DFT results

AlZnLa (Imm2, #44), (001) plane strained biaxially by -1% by r2SCAN → longest distance from Zn to its first shell of neighbours 2.920 Å, strain normal to the (001) plane 0.904 %